According to GGA-PBE, MoWMn2Co4P4 (Pm) (remark: doubtful: it includes the strain energy of another functional's geometry) has an alloy formation enthalpy from the Pmn21 parent compounds WMnCo₂P₂ and MoMnCo₂P₂ of -0.615 meV/atom.